DFT results

When CS14 in R-3m, #166 (under 3 GPa pressure) is calculated with PBEsol+D3(BJ) (remark: without LO-TO splitting), the highest optical phonon frequency at Γ is 1519 cm⁻¹. When Cu2CoPbSe4 in I-42m, #121 is calculated with PET-OMat-S (machine-learned potential) (remark: without LO-TO splitting), the highest optical phonon frequency at Γ is 246 cm⁻¹. When Fe2GaC in P6_3/mmc, #194 is calculated with SevenNet-0 (machine-learned potential) (remark: not the ground state; without LO-TO splitting), the highest optical phonon frequency at Γ is 517 cm⁻¹. We ran DFT (PBEsol) on HfIrNi in Cmcm, #63 (remark: without LO-TO splitting) and found that its highest optical phonon frequency at Γ is 262 cm⁻¹.